Simulation summary

1. hexagonal La2O3 in P-3m1, Si on La's site next to interstitial O, charge +2, spin 1/2, about Cs symmetry, nucleus: O with 1 O at 1.32 Å and 2 La at 2.59 Å, part of the defect and with the most spin: r2SCAN on HSE06 geometries electric quadrupole interaction constant eQV_zz/h of O-17 15.9 MHz, atomic spin population (Voronoi partitioning) 0.519 electrons